Computed values

We ran scalar-relativistic r2SCAN on a neutral B atom interacting with a neutral Si atom in vacuum (lowest electronic state found, relative to the separate atoms) (remark: not checked against measurements) and found that its pair interaction energy at an interatomic distance of 0.7 Å is 78.13 eV, its pair interaction energy at an interatomic distance of 0.8 Å is 51.04 eV, its pair interaction energy at an interatomic distance of 0.9 Å is 34.20 eV, its pair interaction energy at an interatomic distance of 1 Å is 22.72 eV, its pair interaction energy at an interatomic distance of 1.1 Å is 14.50 eV and its pair interaction energy at an interatomic distance of 1.2 Å is 8.639 eV.
When gaseous Al(OiPr)3 (name: triisopropoxoaluminium) is calculated with ωB97M-V//ωB97X-D3(BJ) (remark: not checked against measurements), the vertical ionization potential is 9.91 eV, the ionization energy (adiabatic) is 9.14 eV, the EA_adiab is 0.03 eV and the VDE of the anion is 1.36 eV.
When the reaction [C4H10O3P]* + Mo(CO)6 → [C4H10O3P]Mo(CO)5* + CO at a full inhibitor layer of butylphosphonic acid (bound by BuPO3H2 + OH* → PC4H10O3* + H2O; 3.4 per nm²) on amorphous SiO2 with 4.1 OH per nm² (1.45 nm² cell) is calculated with HSE06-D3(BJ)//r2SCAN+rVV10 (remark: not checked against measurements; an unconfirmed saddle; one patch of a glass that a learned potential made; the slab has a lower form), the transition-state energy referenced to the reactants at infinite separation is 0.70 eV and the reaction barrier from the adsorbed state is 1.52 eV.
We ran RPBE ΔSCF on r2SCAN+rVV10 geometries on a Cl atom (in ClMoO2; bonded to Mo) of reacted MoO2Cl2 (split into ClMoO2 (on O and Ru) and Cl (on Ru)) on Ru(0001) with one hcp-bound O atom per four top-layer Ru atoms (2×2 periodicity) (coverage 0.99 per nm²) (remark: its lab check passed, but had no case like this; other products may be lower) and found that its binding energy Eb of the chlorine 2p3/2 level with respect to the Fermi energy after calibration to one experimental line is 198.39 eV.
We ran ωB97M-V/SMD//B3LYP-D4 with no outer waters on the [Ru(C6H6NO6)(H2O)2] species in an aqueous medium (octahedral, doublet, ligand bound by 1 amine N and 3 carboxyl O; ligand, in any protonation state: nitrilotriacetate) and found that its min. Wiberg BO for Ru–O(carboxyl) is 0.43, its maximum Ru–O(carboxyl) Wiberg bond index (WBI) is 0.52, its Wiberg bond index (WBI) for Ru–N(amine) is 0.47, its lowest Ru–O(H2O) WBI is 0.25 and its max Wiberg BO for Ru–aqua bonds is 0.29.
We ran r2SCAN on antipolar orthorhombic Pbca Hf0.5Zr0.5O2 with a cerium cation fraction of 6.25% (clamped to the polar phase's (001) plane at 0% biaxial strain, in its own lowest orientation, one quasi-random Hf15Zr15Ce2O64 cell) (remark: not checked against measurements) and found that its shortest axis of the pseudocubic unit cell is 5.058 Å, its intermediate pseudocubic lattice parameter is 5.078 Å and its longest cell edge in the pseudocubic setting is 5.286 Å.
When Si-site Hg (Hg_Si) in β-silicon nitride (in its lowest form at each charge) is calculated with DD-r2SCAN (remark: not checked against measurements), the (1-/2-) level relative to the valence band maximum is 2.11 eV, the dε(-1/-2)/dP, referenced to the VBM is 12 meV/GPa and the ∂(E_CBM − ε(-1/-2))/∂P is 2 meV/GPa.
We ran r2SCAN on r2SCAN+rVV10 geometries on an F atom (bonded to Si of the surface; F-surface Si 1.60 Å) of reacted NF3 (split into N (on Si) and 3 × F (on Si)) on bare Si(100) in the p(2×2) buckled-dimer reconstruction (coverage 0.85 per nm²) (remark: other products may be lower) and found that its Bader atomic charge q(F) in the electronic ground state is -0.85 e, its Q_Bader of F (final state, incl. core-hole charge) is -0.04 e and its increase in the adsorbate's Bader electron population with the core hole (an overestimate of the charge transfer) is 0.20.